DFT results

## calcium lutetium sulfide CaLu2S4 (Pnma)
r²SCAN results
bulk modulus B0: 71 GPa

## ordered Ba0.75Ca0.25Zn (P4/mmm)
r²SCAN results
bare intraband plasma frequency ħω_p: 4.22 eV
minimum unscreened plasma energy over polarizations: 3.58 eV
energy of the lowest-lying plasmon: 8.72 eV
−Re(ε)/Im(ε) at a wavelength of 633 nm: 0.44
solar energy absorption of an opaque layer: 34 %
luminous transmittance of a 10 nm thick film: 37 %

## barium thallium antimonide BaTl2Sb (P4mm)
r2SCAN+rVV10 results
bare plasma frequency ωpl: 3.02 eV
root mean square (RMS) electron velocity on the Fermi surface: 6.85 ×10⁵ m/s
electrical resistivity times electron MFP: 39.2 ×10⁻¹⁶ Ω m²
lowest plasma frequency ωp: 1.26 eV
maximum plasma energy ħω_p: 3.59 eV
figure of merit ρλ along the optimal transport axis: 28.7 ×10⁻¹⁶ Ω m²

## Ag-Zn-Ga compound Ag6ZnGa8 (R-3)
r²SCAN results
number of 4d electrons per silver atom in filled states: 9.7
barycentre of the filled part of the Ag 4d band referenced to the Fermi energy: -5.59 eV
number of 3d electrons per zinc atom in filled states: 10
barycentre of the filled part of the Zn 3d band referenced to the Fermi energy: -7.83 eV
number of 4s electrons per gallium atom in filled states: 1.3
barycentre of the filled part of the Ga 4s band referenced to the Fermi energy: -6.19 eV

## Sr-Cu-Ag compound Sr3CuAg (C2/m)
r²SCAN results
CIELAB lightness: 84
a*: -1
CIELAB yellow-blue coordinate b*: 7
chroma (C*ab): 7

## KVH2P2O6 (Cmc2_1)
r2SCAN+U results
local magnetic moment on V: 1.56 μB

## Na2Ag3Cd (R-3m)
r²SCAN results
mean Na Bader volume: 10.3 Å³
mean Ag Bader volume: 27.2 Å³
mean Cd Bader volume: 26.6 Å³

## CaYNb2O7 (Imma)
r²SCAN results
mean Ca Bader volume: 11.8 Å³
mean Y Bader volume: 12.5 Å³
mean Nb Bader volume: 9.7 Å³
mean O Bader volume: 13.6 Å³

## Y6Sb3As2Se (C2/m)
r2SCAN+rVV10 results
bare plasma frequency ωpl: 3.13 eV
root mean square (RMS) electron velocity on the Fermi surface: 7.38 ×10⁵ m/s
electrical resistivity times electron MFP: 37.6 ×10⁻¹⁶ Ω m²
lowest plasma frequency ωp: 2.93 eV
maximum plasma energy ħω_p: 3.26 eV
figure of merit ρλ along the optimal transport axis: 34.3 ×10⁻¹⁶ Ω m²

## Zr9Re4B (P63/mmc)
r²SCAN results
number of 4d electrons per zirconium atom in filled states: 3.0
barycentre of the filled part of the Zr 4d band referenced to the Fermi energy: -1.85 eV
number of 5d electrons per rhenium atom in filled states: 5.9
barycentre of the filled part of the Re 5d band referenced to the Fermi energy: -2.70 eV
number of 2p electrons per boron atom in filled states: 2.7
barycentre of the filled part of the B 2p band referenced to the Fermi energy: -2.18 eV

## La-Mg-In-Al compound LaMgIn2Al (I-4m2)
r²SCAN results
principal EFG component Vzz at the La site: 5.65 ×10²¹ V/m²
ηQ(La): 0.00
unsigned quadrupole coupling constant (QCC) of La: 28.2 MHz
highest-frequency La NQR line: 6.03 MHz
principal EFG component Vzz at the Mg site: -1.04 ×10²¹ V/m²
ηQ(Mg): 0.00

## NiSe2O5 (Pbcn)
r2SCAN+U shifted to the HSE06 gap results
refractive index na at 589 nm: 2.06
refractive index nb at 589 nm: 2.11
real part of the refractive index for E ∥ c at 589 nm: 2.01

## iron indium oxide Fe11InO16 (Cmcm)
r2SCAN+U results
energy above hull (E_hull): 12 meV per atom
mass density: 5.31 g/cc

## sodium uranium plutonium bromide Na2UPuBr8 (P2/m)
r2SCAN+U results
E_VBM − E_VBM(opposite spin): 2.18 eV
fully spin-polarised energy range at the bottom of the conduction band: 1.75 eV

## Ba-Pt-Al compound Ba3Pt7Al2 (R-3m)
r²SCAN results
resistivity–mean free path product along the worst axis: 29.8 ×10⁻¹⁶ Ω m²

## strontium manganese titanium oxide Sr2MnTiO5 (Ima2)
r2SCAN+U results
principal EFG component Vzz at the Sr site: -6.53 ×10²¹ V/m²
ηQ(Sr): 0.42
unsigned quadrupole coupling constant (QCC) of Sr: 48.2 MHz
highest-frequency Sr NQR line: 7.91 MHz
principal EFG component Vzz at the Mn site: 4.85 ×10²¹ V/m²
ηQ(Mn): 0.18